{"formula": "Al-for-N substitution in the TiN(001)/a-Al2O3/TiN(001) stack", "case": "1.8 Å from the terminating plane of the electrode at interface 1, local bonding 1 Al + 5 Ti, density per area 8.6×10¹³ cm⁻²", "xc": "HSE06 hybrid DFT", "remark": "one site in one model; the defect moves or rebonds away from this site", "Bader charge on Al [e]": 1.27}
{"formula": "ZrHfO4", "sg": "Cmmm, no. 65", "case": "Al_{Zr}", "xc": "r2SCAN meta-GGA", "QTAIM charge of the Al atom with the defect in the +1 charge state [e]": 2.60, "QTAIM charge of the Al atom with the defect in the -1 charge state [e]": 2.60}
{"formula": "amorphous-state AlOF", "case": "top Al atom (originally bonded to 4 F and 2 O) carrying 3 CH3 (the surface has 3 F fewer), reconstructed surface, 1.39 nm² cell", "xc": "r2SCAN+rVV10", "remark": "a state may be metastable; one site of one small amorphous model", "Al Bader charge [e]": 2.43, "total Bader charge of the ligands [e]": -2.28, "outward displacement of the Al atom [Å]": 2.05, "d_min(Al–surface) [Å]": 1.79, "number of remaining Al–surface bonds": 1}
{"formula": "h-BN", "sg": "P63/mmc, no. 194", "case": "Al_{i}", "xc": "r2SCAN+rVV10", "QTAIM charge of the Al atom with the defect in the +3 charge state [e]": 2.52, "QTAIM charge of the Al atom with the defect in the +1 charge state [e]": 0.95, "QTAIM charge of the Al atom with the defect in the 0 charge state [e]": 0.81, "QTAIM charge of the Al atom with the defect in the -1 charge state [e]": 1.50}
{"formula": "bare alpha-Al2O3(0001)", "case": "top Al atom (originally bonded to 3 O) carrying 3 CH3COO (the surface has 3 H on its O atoms), surface unit cell of 1.37 nm²", "xc": "r2SCAN+rVV10", "remark": "a state may be metastable", "Al Bader charge [e]": 2.61, "total Bader charge of the ligands [e]": -2.64, "outward displacement of the Al atom [Å]": 1.15, "d_min(Al–surface) [Å]": 1.89, "number of remaining Al–surface bonds": 3}
{"formula": "amorphous-state AlF3", "case": "top Al atom (originally bonded to 5 F) carrying 1 hfac (the surface has 1 F fewer), surface unit cell of 1.39 nm²", "xc": "r2SCAN+rVV10", "remark": "one site of one small amorphous model", "Al Bader charge [e]": 2.64, "total Bader charge of the ligands [e]": -0.86, "outward displacement of the Al atom [Å]": 0.07, "d_min(Al–surface) [Å]": 1.80, "number of remaining Al–surface bonds": 4}
{"formula": "Al-for-Ti substitution in the Ti3AlC(001)/a-HfO2/Ti3AlC(001) stack", "case": "on a site coordinated to 4 Al + 1 C + 1 O in the electrode plane adjoining interface 1, at an areal concentration of 7.2×10¹³ cm⁻²", "xc": "HSE06 hybrid DFT", "remark": "one site in one model; run without spin", "Bader charge on Al [e]": 1.46}
{"formula": "α-MoTe2", "case": "Al_{Mo}", "xc": "r2SCAN+rVV10", "remark": "this charge state isn't settled", "QTAIM charge of the Al atom with the defect in the +1 charge state [e]": 1.77, "QTAIM charge of the Al atom with the defect in the 0 charge state [e]": 1.91}